Calculated properties

Task: estimate the r2SCAN+rVV10 result for rhombohedral Sb (R3̄m).
Answer: shear modulus 27 GPa and Young's modulus 66 GPa
Experimentally, it has a shear modulus of 20.6 GPa and a Young's modulus of 78 GPa (293 K).

Task: estimate the r2SCAN+rVV10 result for Hf2 K1 Te6 (Amm2).
Answer: shear modulus 22 GPa and Young's modulus 55 GPa

Task: estimate the r2SCAN result for Ge7 O32 Pt1 Zr8 (C2).
Answer: shear modulus 92 GPa and Young's modulus 242 GPa

Q: What does PBEsol give for MoPt3Si4 (Pnma)?
A: The shear modulus is 95 GPa and the Young's modulus is 247 GPa.

Task: estimate the r2SCAN result for HfNbGe (I4/mmm).
Answer: shear modulus 69 GPa and Young's modulus 180 GPa

Task: estimate the r2SCAN result for C3 Hf1 Ti5 (C2/m).
Answer: shear modulus 111 GPa and Young's modulus 278 GPa

Task: estimate the r2SCAN+rVV10 result for Mn1 Pt2 Se6 (C2/m).
Answer: shear modulus 20 GPa and Young's modulus 52 GPa

Task: estimate the r2SCAN result for hR24-WB₃ (R3̄m).
Answer: shear modulus 254 GPa and Young's modulus 594 GPa

Q: What does r2SCAN give for In2 Mg2 Te5 (P3̄m1)?
A: The shear modulus is 12 GPa and the Young's modulus is 31 GPa.

Q: What does r2SCAN+rVV10 give for Na2MgSnTe4 (C2)?
A: The shear modulus is 11 GPa and the Young's modulus is 26 GPa.

Task: estimate the r2SCAN result for monoclinic double perovskite Sr₂YNbO₆.
Answer: shear modulus 78 GPa and Young's modulus 198 GPa

Q: What does r2SCAN give for L11 PtCu (R-3m)?
A: The shear modulus is 82 GPa and the Young's modulus is 219 GPa.

Task: estimate the r2SCAN+U result for forsterite (Mg2SiO4) (Pnma).
Answer: shear modulus 84 GPa and Young's modulus 208 GPa
In experiments on it, the shear modulus is 81.8 GPa (forsterite, 298 K, resonance ultrasonic spectroscopy) and the Young's modulus is 201.39 GPa (forsterite).

Q: What does r2SCAN give for RbLiS (P4/nmm)?
A: The shear modulus is 16 GPa and the Young's modulus is 41 GPa.

Task: estimate the r2SCAN result for α-PbO2-type GeO₂ (Pbcn).
Answer: shear modulus 148 GPa and Young's modulus 375 GPa
In experiments on GeO2 (amorphous), the Young's modulus is 43 GPa. In experiments on GeO2 (amorphous, vitreous), the shear modulus is 18.9 GPa (77 K).

Q: What does r2SCAN give for Ca5 Ir3 O12 (P6̄2m)?
A: The shear modulus is 72 GPa and the Young's modulus is 183 GPa.

Q: What does r2SCAN give for Ca16MnSi7O32 (P1)?
A: The shear modulus is 53 GPa and the Young's modulus is 137 GPa.

Q: What does r2SCAN give for orthorhombic perovskite CaOsO₃?
A: The shear modulus is 75 GPa and the Young's modulus is 201 GPa.

Q: What does r2SCAN give for Au3 Cs1 Ga2 (Pnma)?
A: The shear modulus is 21 GPa and the Young's modulus is 57 GPa.

Q: What does r2SCAN+rVV10 give for Sr8VMn15Sb16 (Cm)?
A: The shear modulus is 27 GPa and the Young's modulus is 67 GPa.

Q: What does r2SCAN give for Ca1 O6 Si1 Te1 (P312)?
A: The shear modulus is 71 GPa and the Young's modulus is 180 GPa.

Task: estimate the r2SCAN result for Hg1 La3 N1 (Pm3̄m).
Answer: shear modulus 38 GPa and Young's modulus 96 GPa

Q: What does r2SCAN give for Ca26 K1 O27 (Fm3̄m)?
A: The shear modulus is 74 GPa and the Young's modulus is 182 GPa.

Q: What does r2SCAN+rVV10 give for O6 Pb1 Ti2 (Pbcn)?
A: The shear modulus is 77 GPa and the Young's modulus is 203 GPa.